Task: estimate the HSE result for the C_i defect in monoclinic Ga2O3 (charge +3, spin 1/2, about Cs symmetry, nucleus: Ga with 6 O at 1.92 to 2.10 Å, 4.59 Å from the atom with the most spin) (remark: this charge is never the stable one; the isotropic part lacks core polarization).
Answer: ⁶⁹Ga A-tensor eigenvalue of least magnitude 19.8 MHz, ⁶⁹Ga principal hyperfine coupling constant (second largest in magnitude) 19.8 MHz and principal value of A(⁶⁹Ga) with the greatest magnitude 22.9 MHz

Q: What does HSE give for the (H_i–Fe_Ga) defect complex in hexagonal GaN (charge 0, spin 2, about Cs symmetry, nucleus: Ga with 4 N at 1.94 to 1.96 Å, 2.93 Å from the atom with the most spin, mean of 2 alike) (remark: the isotropic part lacks core polarization)?
A: The ⁶⁹Ga A-tensor eigenvalue of least magnitude is 6.25 MHz, the ⁶⁹Ga principal hyperfine coupling constant (second largest in magnitude) is 7.48 MHz and the principal value of A(⁶⁹Ga) with the greatest magnitude is 9.38 MHz.